{"formula": "Ba4AuGa", "sg": "P4/mmm", "xc": "DFT (r2SCAN)", "remark": "doubtful", "density of states within about 0.2 eV of the Fermi energy [states/eV per atom]": 1.034}
{"formula": "Au5Sn", "sg": "R32", "case": "-0.75% uniaxial strain along [0001]", "xc": "WC", "density of states within about 0.2 eV of the Fermi energy [states/eV per atom]": 0.291}
{"formula": "Au3Al2", "sg": "I4/mmm", "xc": "r2SCAN+rVV10", "density of states within about 0.2 eV of the Fermi energy [states/eV per atom]": 0.251}
{"formula": "Ti2GeSi2", "sg": "Immm", "xc": "DFT (LDA)", "density of states within about 0.2 eV of the Fermi energy [states/eV per atom]": 0.306}
{"formula": "HfFeGa5", "sg": "P4/mmm", "case": "-3.6% strain applied along the [100] axis", "xc": "DFT (r2SCAN)", "density of states within about 0.2 eV of the Fermi energy [states/eV per atom]": 0.309, "ΔE vs. the undeformed cell [meV atom⁻¹]": 13.36, "tension-positive uniaxial stress [GPa]": -7.505}
{"formula": "Nb4TaCN4", "sg": "P-6m2", "xc": "rSCAN", "density of states within about 0.2 eV of the Fermi energy [states/eV per atom]": 0.299}
{"formula": "TaNb2Mo5", "sg": "I4/mmm", "case": "-1.5% biaxial strain in the (001) plane", "xc": "MS0", "density of states within about 0.2 eV of the Fermi energy [states/eV per atom]": 0.522, "ΔE vs. the undeformed cell [meV atom⁻¹]": 11.29, "average in-plane stress (tensile positive) [GPa]": -7.322}
{"formula": "FeGa", "sg": "Pm-3m", "xc": "DFT-PBEsol", "density of states within about 0.2 eV of the Fermi energy [states/eV per atom]": 1.159, "mean magnitude of the group velocity on the Fermi surface [10⁵ m/s]": 2.798, "spin polarization P close to the Fermi level [%]": -72.97, "maximum atom-resolved spin moment [Bohr magnetons]": 0.715}